Simulation summary

| Compound | Case | Theory | B-Si bond length of the newly formed bond in the product [Å] |
|---|---|---|---|
| (2×1) phase of H-covered Si(001) | reaction BCl3(g) + H* → BCl2* + HCl(g) (exchange with a surface group; the two bonds swap partners) at a surface Si atom, A = 2.36 nm² per surface cell | r2SCAN+rVV10 | 2.00 |